[DFT-PBEsol] hexagonal BaPtZn (space group P63/mmc), +1% [11-20] uniaxial strain: lowest optical phonon at the zone centre (negative if imaginary) = 48.39 cm⁻¹
[DFT-PBEsol] tetragonal CaPt2SiGe (space group I4mm): energy of formation = -0.85 eV/atom